According to MACE-MPA-0 (machine-learned potential), AlZn₂KO₄ (I-42m) (remark: without LO-TO splitting) has a highest optical phonon frequency at Γ of 686 cm^-1.